ScHCl [No. 166], Lu replacing Sc, 1 out of 8 | HSE06+D3(BJ) | electronic DOS in a window of about ±0.4 eV centered on the Fermi energy 0.173 states/eV per atom